First-principles data

monoclinic ordered Y$_2$Se$_{1.5}$S$_{0.5}$Te [#5]; r²SCAN; shear modulus (Hill average) 23.92 GPa; Young's modulus (Hill average) 60.89 GPa; energy of mixing from Y2Se2Te and Y2S2Te in the Immm structure 4.114 meV/atom; Poisson's ratio (Hill average) 0.273; longitudinal speed of sound in a polycrystal 4.078 km/s; transverse speed of sound in a polycrystal 2.280 km/s
trigonal BaCu$_2$MgSi$_2$ [#164]; PET-OMAD-S (machine-learned potential); shear modulus (Hill average) 42.49 GPa; Young's modulus (Hill average) 104.9 GPa; elastic constant C11 140.0 GPa; elastic constant C12 40.68 GPa; elastic constant C13 29.38 GPa; elastic constant C33 117.0 GPa
monoclinic Bi$_3$SbSc$_5$Te [#8]; MACE-MPA-0 (machine-learned potential); shear modulus (Hill average) 37.81 GPa; Young's modulus (Hill average) 93.91 GPa; highest zone-centre vibration of the computed cell 190.7 cm⁻¹; energy of mixing from Sc5Bi4Te and Sc5Sb4Te in the I4/m structure 1.176 meV/atom; Poisson's ratio (Hill average) 0.242; longitudinal speed of sound in a polycrystal 4.024 km/s
orthorhombic Ag$_2$SiTe$_3$ [#36]; SevenNet-0 (machine-learned potential); shear modulus (Hill average) 7.96 GPa; Young's modulus (Hill average) 22.29 GPa; highest zone-centre vibration of the computed cell 338.4 cm⁻¹; Poisson's ratio (Hill average) 0.400; longitudinal speed of sound in a polycrystal 2.935 km/s; transverse speed of sound in a polycrystal 1.199 km/s